Crystal  Case  Theory  Remark  Result
H-covered Si(001)-2×1, strained by −1.5% in its plane  reaction SiH4(g) + H* → SiH3* + H2(g) (exchange with a surface group; the molecule's Si atom gives one of its own H atoms to the leaving group, and takes the surface's) at a surface Si atom, 2.29 nm² cell  ωB97M-V//r²SCAN+rVV10  not checked against measurements  adsorption energy of the reactant before it reacts (negative values mean binding) -0.25 eV; ΔE_rxn from the separated reactants to the separated products -0.09 eV; reaction energy ΔE, separated reactants → adsorbed products (before desorption) -0.14 eV; energy of desorption of the gaseous product 0.05 eV
OH-terminated α-cristobalite SiO2(101), 4.9 single SiOH/nm²  reaction O-H* + Sn(tBu)(NMe2)3 → O-Sn(tBu)(NMe2)2* + HNMe2 (first ligand exchange), A = 1.63 nm² per surface cell  r²SCAN+rVV10  not checked against measurements  adsorption energy of the reactant before it reacts (negative values mean binding) -1.42 eV; ΔE_rxn from the separated reactants to the separated products -1.57 eV; ΔE_rxn from the separated reactants to the separated products, at the most favourable site found -1.72 eV; reaction energy ΔE, separated reactants → adsorbed products (before desorption) -2.01 eV; energy of desorption of the gaseous product 0.44 eV